First-principles data

r2SCAN+rVV10 gives CaSe in F-43m a ρ of 2.84 g/cc, an E_compound − E_competing phases of 349 meV/atom and a cohesive energy of 4.45 eV atom⁻¹. Measurements on CaSe (Fm-3m) find a density of 3.806 g/cm³ and a cohesive energy of 776 kJ/mol (heats of formation). r2SCAN gives Zn2SrO3 in Cmc21 (temperature: 300) a κ_L,c(300 K) from DFT (r2SCAN) + phonon BTE of 5.44 W m⁻¹ K⁻¹ and a lattice thermal conductivity enhancement on isotopic purification at room temperature (r2SCAN) of 1.2 %. r2SCAN, without spin-orbit coupling, at 300 K gives SiTeS in P-1 a conduction-band density of states effective mass of 1.51 m_e and a hole density-of-states effective mass of 3.27 m_e. r2SCAN with spin-orbit coupling predicts that AuSr2Sb in Fm-3m has a signed inversion gap at the r2SCAN level (positive if normal, negative if inverted) of 0.67 eV.